First-principles data

- a shorted capacitor of polar (Pca21) Hf0.5Zr0.5O2 (111) between Ru(0001) electrodes, 6 cation planes thick, ordered alloy, hcp Ru strained to fit the film, abrupt single-domain model, polarization counted from cubic fluorite, with Mo in place of all the outermost cations and 1 O added for each outermost cation at its top interface: LDA on r2SCAN+rVV10 geometries (remark: not checked against measurements) net energy change on reversing the polarization from down to up -0.78 J/m^2
- short-circuited RuAl/KNbO3/RuAl (001) heterostructure with Ru-terminated RuAl and with KNbO3 in the tetragonal P4mm phase, 16 cation planes, lower termination NbO2, upper termination KO, CsCl-structured RuAl electrodes epitaxially strained to the film, no intermixing, single domain: LDA on r2SCAN+rVV10 geometries (remark: not checked against measurements; the electrode is strained by up to 5.8%) net energy change on reversing the polarization from down to up 0.04 J/m^2